DFT results

1. initially adsorbate-free Si(111)-(2×2) with adatoms and rest atoms, bearing 5.9 adsorbed HCl per nm², 1.53 nm² supercell: r²SCAN+rVV10 (remark: a rebuilt layer, which a real surface needn't reach; from a provisional projection) avg. ICOHP (Si–Si back bonds, intact), before modification, surface Si binding 1 added H -5.18 eV, final-state average ICOHP of the unbroken back bonds to Si of surface Si atoms having 1 added H neighbors -5.57 eV